Computed values

| Crystal | Case | Functional | Remark | Minimum Cl–W separation [Å] | Bader-analysis charge state of the chlorine solute (negative = electrons gained) [e] | Solute-induced expansion normal to the boundary (relative to the clean boundary) [Å] |
|---|---|---|---|---|---|---|
| Cl at the Σ11 (113)[1-10] symmetric tilt grain boundary in bcc W | interstitial, 3.0 solute atoms per nm² | r²SCAN | the solute changed the boundary's structure | 2.31 | -0.95 | 0.37 |